DFT results

* (001)-oriented diamond cubic Si surface, 20.4 Å film, hydrogen-capped: LDA electron affinity χ 4.21 eV
* (11-20)-oriented ordered Cd0.5Zn0.5S surface in P3m1, 9.8 Å film: revPBE electron affinity χ 3.85 eV
* cassiterite (SnO2), (110) face, 6.8 Å film: TPSS electron affinity χ 6.38 eV; vs measured: SnO2 (P42/mnm): electron affinity = 4.8 eV
* ordered AlTe0.5Se0.25S0.25, two-dimensional structure: HSE06 (remark: doubtful) electron affinity χ 3.51 eV